* an O vacancy with added H near the interface of amorphous HfO2 on amorphous InGaZnO4, 2.0 Å into the amorphous InGaZnO4 from interface 2: r2SCAN (remark: one site in one model; a nearby site is lower; a lower state of another sort isn't counted; a lower structure may be missing; the passivant doesn't stay bonded at the defect; includes a wider rearrangement of the stack; its depth differs with its charge; not checked against measurements) E_b (positive if bound) vs. interstitial H 5.8 Å into amorphous InGaZnO4, E_F at the valence band maximum of amorphous InGaZnO4 -0.41 eV, H binding energy relative to interstitial H 5.8 Å into a-InGaZnO4, positive if bound, E_F at midgap of a-InGaZnO4 -0.41 eV, H binding energy relative to interstitial H 5.8 Å into a-InGaZnO4, positive if bound, E_F at the CBM of a-InGaZnO4 -0.41 eV